Simulation summary

compound & case & theory & remark & log10 of the net rate per site in s⁻¹, ignoring competing reactions (150 °C) & log10 of the net rate per site in s⁻¹, ignoring competing reactions (250 °C) & log10 of the net rate per site in s⁻¹, ignoring competing reactions (350 °C) & log10 of the net rate per site in s⁻¹, ignoring competing reactions (450 °C) \\
\hline
β-Si3N4(0001) with 6.0 Si-H and 6.0 NH per nm² & reaction N-H* + RuCp2 → N-Ru(C5H5)* + CpH (RuCp2 = bis(cyclopentadienyl)ruthenium), 1.50 nm² cell, gas at 10 Pa & transition-state theory on HSE06-D3(BJ)//r²SCAN+rVV10 & r2SCAN+rVV10 missed its lab check on sticking probabilities; other bonds change too; with estimated vibrations & -29.3 & -23.6 & -19.8 & -17.1 \\